Calculated properties

Within r2SCAN+rVV10, BaPbSnBr₆ (space group No. 102) is found to have a minimum tin–bromine bond distance d_min of 2.96 Å, a minimum lead–bromine bond distance d_min of 3.01 Å and a minimum barium–bromine bond distance d_min of 3.16 Å.
Within r2SCAN meta-GGA, Mg₂Ni₃Zn (space group No. 194) is found to have a distance between nearest nickel atoms of 2.38 Å, a minimum nickel–zinc bond distance d_min of 2.41 Å and a minimum magnesium–nickel bond distance d_min of 2.78 Å.
Within r2SCAN meta-GGA, LaCrB₄ (space group No. 55) is found to have a distance between nearest boron atoms of 1.72 Å, a minimum chromium–boron bond distance d_min of 2.35 Å and a minimum lanthanum–boron bond distance d_min of 2.76 Å.
KEuF₄ (space group No. 62) was studied in r2SCAN meta-GGA, where its minimum europium–fluorine bond distance d_min equals 2.25 Å and its minimum potassium–fluorine bond distance d_min equals 2.59 Å.
Y₅PSe₅ (space group No. 12) was studied in r2SCAN+rVV10, where its minimum yttrium–phosphorus bond distance d_min equals 2.77 Å and its minimum yttrium–selenium bond distance d_min equals 2.79 Å.
Na₃Tb₂DyS₆ (space group No. 12) was studied in r2SCAN meta-GGA, where its minimum dysprosium–sulfur bond distance d_min equals 2.75 Å, its minimum terbium–sulfur bond distance d_min equals 2.76 Å and its minimum sodium–sulfur bond distance d_min equals 2.91 Å.
Ag2(NH3)(N5)2 (space group P21/c) was studied in r2SCAN meta-GGA, where its minimum nitrogen–hydrogen bond distance d_min equals 1.02 Å, its distance between nearest nitrogen atoms equals 1.31 Å and its minimum silver–nitrogen bond distance d_min equals 2.11 Å.
Within r2SCAN meta-GGA, Nb2Cr3Si (space group R-3m) is found to have a distance between nearest chromium atoms of 2.41 Å, a minimum chromium–silicon bond distance d_min of 2.47 Å and a minimum niobium–silicon bond distance d_min of 2.83 Å.
Th₄CSe₃ (space group No. 65) was studied in r2SCAN meta-GGA, where its minimum thorium–carbon bond distance d_min equals 2.65 Å and its minimum thorium–selenium bond distance d_min equals 2.93 Å.
Within r2SCAN meta-GGA, Y₆PtCu₂ (space group No. 71) is found to have a distance between nearest copper atoms of 2.29 Å, a minimum yttrium–copper bond distance d_min of 2.78 Å and a minimum yttrium–platinum bond distance d_min of 2.95 Å.
Within r2SCAN meta-GGA, Li3MnU3S8 (space group R-3m) is found to have a minimum manganese–sulfur bond distance d_min of 2.63 Å, a minimum lithium–sulfur bond distance d_min of 2.71 Å and a minimum uranium–sulfur bond distance d_min of 2.72 Å.
La6As2N (space group P21/c) was studied in r2SCAN+rVV10, where its minimum lanthanum–nitrogen bond distance d_min equals 2.49 Å and its minimum lanthanum–arsenic bond distance d_min equals 3.10 Å.
Mg5Pt2Bi2 (space group Cmce) was studied in r2SCAN meta-GGA, where its minimum magnesium–platinum bond distance d_min equals 2.67 Å and its minimum magnesium–bismuth bond distance d_min equals 3.11 Å.
CaLaAgGa (space group F-43m) was studied in r2SCAN meta-GGA, where its minimum calcium–silver bond distance d_min equals 3.24 Å, its minimum lanthanum–silver bond distance d_min equals 3.24 Å and its minimum lanthanum–gallium bond distance d_min equals 3.24 Å.
Ag₄Zn₅Ga (space group No. 123) was studied in r2SCAN meta-GGA, where its minimum silver–zinc bond distance d_min equals 2.76 Å and its minimum zinc–gallium bond distance d_min equals 2.80 Å.
Within r2SCAN meta-GGA, YIrSi3 (space group I4mm) is found to have a minimum iridium–silicon bond distance d_min of 2.32 Å and a minimum yttrium–silicon bond distance d_min of 3.06 Å.
Within r2SCAN meta-GGA, Hf3Zr3FeSn2 (space group P-62m) is found to have a minimum zirconium–iron bond distance d_min of 2.61 Å and a minimum hafnium–tin bond distance d_min of 3.01 Å.
Sc6SnSe4 (space group Cmcm) was studied in r2SCAN meta-GGA, where its minimum scandium–selenium bond distance d_min equals 2.61 Å and its minimum scandium–tin bond distance d_min equals 2.92 Å.
Cs₂CePd₃F₁₂ (space group No. 166) was studied in r2SCAN meta-GGA, where its minimum palladium–fluorine bond distance d_min equals 1.98 Å, its minimum cerium–fluorine bond distance d_min equals 2.16 Å and its minimum cesium–fluorine bond distance d_min equals 3.16 Å.
Cs₂CaAg₂(SCN)₆·2H₂O (space group No. 14) was studied in r2SCAN+rVV10, where its minimum oxygen–hydrogen bond distance d_min equals 0.98 Å, its minimum carbon–nitrogen bond distance d_min equals 1.17 Å, its minimum carbon–sulfur bond distance d_min equals 1.63 Å, its minimum calcium–oxygen bond distance d_min equals 2.38 Å, its minimum silver–sulfur bond distance d_min equals 2.52 Å and its minimum cesium–nitrogen bond distance d_min equals 3.27 Å.
CuGa2GeO6 (space group P1) was studied in r2SCAN meta-GGA, where its minimum germanium–oxygen bond distance d_min equals 1.85 Å, its minimum gallium–oxygen bond distance d_min equals 1.89 Å and its minimum copper–oxygen bond distance d_min equals 1.93 Å.
C₂₆H₃₀N₈NiS₄ (space group No. 2) was studied in r2SCAN+rVV10, where its minimum carbon–hydrogen bond distance d_min equals 1.08 Å, its minimum carbon–nitrogen bond distance d_min equals 1.16 Å, its distance between nearest carbon atoms equals 1.36 Å, its minimum carbon–sulfur bond distance d_min equals 1.74 Å and its minimum nickel–sulfur bond distance d_min equals 2.16 Å.
Within r2SCAN meta-GGA, Mg₂Pd₄Pt₂P (space group No. 139) is found to have a minimum platinum–phosphorus bond distance d_min of 2.20 Å, a minimum palladium–phosphorus bond distance d_min of 2.21 Å and a minimum magnesium–platinum bond distance d_min of 2.94 Å.
FeCo₂Al₄ (space group No. 139) was studied in r2SCAN meta-GGA, where its minimum cobalt–aluminum bond distance d_min equals 2.46 Å and its minimum iron–aluminum bond distance d_min equals 2.46 Å.